Simulation summary

## a-Ga-Zn-O (cation ratio Ga:Zn = 5:1), O atom (bonded to 2 Ga and 1 Zn; 3.06 Å from the defect) at an O vacancy (charge +2; the missing O was bonded to 2 Ga and 1 Zn; nearest metals Ga at 2.1 Å, Ga at 2.5 Å, Zn at 2.6 Å, Ga at 2.9 Å and Ga at 3.3 Å)
r²SCAN results
remark: such values missed their lab check; a learned potential made the glass; includes a lasting rearrangement of the glass
quadrupole coupling C_Q of ¹⁷O: 6.35 MHz
field-gradient asymmetry η: 0.40

## a-In-Zn-O (cation ratio In:Zn = 1:1), O atom (bonded to 1 In and 2 Zn at 1.89 to 2.11 Å), defect-free, melt-quenched sample 7
HSE06 on r²SCAN geometries results
remark: such values missed their lab check; a learned potential made the glass
quadrupole coupling C_Q of ¹⁷O: -4.67 MHz

## amorphous Ga-Zn oxide (Ga:Zn = 2:1), O atom (bonded to 3 Ga; 3.50 Å from the defect) at interstitial H (charge -1; as a hydroxyl; nearest metals Ga at 2.4 Å, Ga at 2.5 Å, Ga at 2.6 Å, Ga at 2.8 Å and Zn at 3.0 Å)
r²SCAN results
remark: such values missed their lab check; a learned potential made the glass; metals trap two of the electrons; includes a lasting rearrangement of the glass
quadrupole coupling C_Q of ¹⁷O: 5.15 MHz
field-gradient asymmetry η: 0.74

## a-In-Zn-O (cation ratio In:Zn = 1:2), O atom (of a hydroxyl; neighbours Zn at 1.99 Å (which has 4 O), In at 2.23 Å (6 O), In at 2.35 Å (5 O); H at 0.980 Å; 0.98 Å from the defect) at interstitial H (charge -1; as a hydroxyl; nearest metals Zn at 2.2 Å, Zn at 2.2 Å, Zn at 2.6 Å, In at 2.7 Å and In at 2.9 Å)
HSE06 on r²SCAN geometries results
remark: such values missed their lab check; a learned potential made the glass; it may ionize in a larger cell; metals trap two of the electrons, and in HSE06 such forms are almost never as stable as charge +1
quadrupole coupling C_Q of ¹⁷O: -5.62 MHz
field-gradient asymmetry η: 0.23

## amorphous oxide with a metal composition of In:Ga:Zn = 3:1:1, O atom (bonded to 1 In, 1 Ga and 2 Zn at 1.88 to 2.22 Å), defect-free, melt-quenched sample 6
HSE06 on r²SCAN geometries results
remark: such values missed their lab check; a learned potential made the glass
quadrupole coupling C_Q of ¹⁷O: 3.09 MHz

## amorphous oxide with a metal composition of In:Ga:Zn = 3:2:1, O atom (bonded to 3 In and 1 Ga; 3.08 Å from the defect) at an O vacancy with one H 2.3 Å away (charge -1; as H on metal; the missing O was bonded to 2 In and 2 Ga; the metals nearest to the vacant site are In at 1.8 Å, Ga at 2.2 Å, In at 2.4 Å, Ga at 2.4 Å and In at 2.8 Å)
r²SCAN results
remark: such values missed their lab check; a learned potential made the glass; metals trap two of the electrons, and in HSE06 such forms are almost never as stable as charge +1
quadrupole coupling C_Q of ¹⁷O: 2.07 MHz
field-gradient asymmetry η: 0.67

## amorphous oxide with a metal composition of In:Ga:Zn = 1:3:6, O atom (bonded to 2 Ga and 1 Zn at 1.86 to 1.90 Å), defect-free, melt-quenched sample 5
r²SCAN results
remark: such values missed their lab check; a learned potential made the glass
quadrupole coupling C_Q of ¹⁷O: 4.83 MHz
field-gradient asymmetry η: 0.35

## a-In-Zn-O (cation ratio In:Zn = 5:1), O atom (bonded to 3 In and 1 Zn; 3.33 Å from the defect) at an O vacancy (charge +2; the missing O was bonded to 3 In; nearest metals In at 2.5 Å, In at 2.6 Å, In at 2.6 Å, In at 3.4 Å and In at 3.4 Å)
r²SCAN results
remark: such values missed their lab check; a learned potential made the glass
quadrupole coupling C_Q of ¹⁷O: -2.38 MHz
field-gradient asymmetry η: 0.65

## amorphous oxide with a metal composition of In:Ga:Zn = 2:3:1, O atom (bonded to 2 In and 1 Zn at 1.85 to 2.16 Å), defect-free, melt-quenched sample 6
r²SCAN results
remark: such values missed their lab check; a learned potential made the glass
quadrupole coupling C_Q of ¹⁷O: 5.15 MHz
field-gradient asymmetry η: 0.85

## a-In-Ga-O (cation ratio In:Ga = 2:1), O atom (bonded to 1 In and 2 Ga; 3.57 Å from the defect) at interstitial H (charge +1; as a hydroxyl; nearest metals In at 2.3 Å, In at 2.6 Å, In at 2.7 Å, In at 2.7 Å and Ga at 3.0 Å)
LAK on r²SCAN geometries results
remark: such values missed their lab check; a learned potential made the glass
quadrupole coupling C_Q of ¹⁷O: 4.44 MHz

## amorphous oxide with a metal composition of In:Ga:Zn = 1:3:2, O atom (bonded to 1 Ga and 2 Zn; 2.83 Å from the defect) at an O vacancy holding one H (charge +1; as H on metal; the missing O was bonded to 3 Ga; nearest metals Ga at 1.8 Å, Ga at 1.8 Å, Ga at 3.3 Å, Ga at 3.4 Å and Ga at 3.4 Å)
r²SCAN results
remark: such values missed their lab check; a learned potential made the glass
quadrupole coupling C_Q of ¹⁷O: 3.29 MHz
field-gradient asymmetry η: 0.81

## amorphous oxide with a metal composition of In:Ga:Zn = 2:1:2, O atom (bonded to 1 In and 3 Zn; 2.99 Å from the defect) at an O vacancy with one H 2.9 Å away (charge -1; as H on metal; the missing O was bonded to 2 Ga and 1 Zn; the metals nearest to the vacant site are In at 2.1 Å, In at 2.1 Å, Zn at 2.2 Å, Zn at 3.3 Å and Ga at 3.4 Å)
r²SCAN results
remark: such values missed their lab check; a learned potential made the glass; it may ionize in a larger cell; metals trap two of the electrons, and in HSE06 such forms are almost never as stable as charge +1; includes a lasting rearrangement of the glass
quadrupole coupling C_Q of ¹⁷O: -1.42 MHz
field-gradient asymmetry η: 0.89